Calculated properties

ordered Sr1.75Ca0.25Sb0.5As0.5 (C2), middle dopant pair | HSE12 (remark: doubtful: it includes the strain energy of another functional's geometry) | pair association energy (negative favors association) -0.010 eV
Ag2In9Pb (Cm), close pair | hybrid DFT (HSE06) (remark: doubtful: it includes the strain energy of another functional's geometry) | pair association energy (negative favors association) -0.049 eV
SrMo15 (R-3m), near pair | hybrid DFT (HSE06) (remark: doubtful: it includes the strain energy of another functional's geometry) | pair association energy (negative favors association) -0.899 eV
ordered YHfZn1.75Cd0.25 (I4/mmm), middle dopant pair | CHGNet 0.3.0 (machine-learned potential) | pair association energy (negative favors association) -0.029 eV